| compound | space group | functional | calculated min. direct gap [eV] |
|---|---|---|---|
| ordered In0.8Ga0.2P0.8As0.2 | Imm2, orthorhombic | hybrid DFT (HSE06) | 1.220 |